Simulation summary

| Compound | Symmetry | Case | Method | Remark | Result |
|---|---|---|---|---|---|
| C$_2$H$_6$N$_4$Se$_2$ | P2$_1$/c | (001) in-plane biaxial strain of +1% | r2SCAN | - | calculated bandgap 1.48 eV |
| C$_6$H$_4$F$_4$Cl$_2$N$_2$ | P$\bar{1}$ | - | rVV10 | - | minimum optical phonon frequency ω$_{min}$ at the Γ point (imaginary modes negative) 38.70 1/cm |
| Sc$_2$Si$_4$O$_{11}$ | P$\bar{1}$ | pressure: 3 GPa | GW (G0W0 from HSE06) | - | calculated bandgap 7.70 eV |
| TaVSi$_2$ | R$\bar{3}$m | - | PET-MAD-S 1.6 (machine-learned potential) | - | bulk modulus K 152 GPa |
| Sb3AsTe3 | R-3m | - | r²SCAN+D3(BJ) | - | E$_{form}$ -0.07 eV/atom |
| NbCo2Pt | Fm-3m | - | WC | - | net spin moment 0.25 μB per atom |
| Sn$_7$S$_3$SeTe$_3$ | R3m | - | LDA | doubtful: it includes the strain energy of another functional's geometry | E$_{form}$ -0.45 eV/atom |
| ordered Mg$_{0.5}$Zn$_{0.5}$Se$_{0.25}$Te$_{0.75}$ | P$\bar{4}$m2 | - | r2SCAN | - | strong-absorption onset (α = 10 μm⁻¹) 2.982 eV; optical reflectivity at a wavelength of 589 nm 21.79 %; index of refraction at 589 nm 2.751; absorption index k at 589 nm 0.001; index of refraction at 193 nm 1.873; absorption index k at 193 nm 2.271 |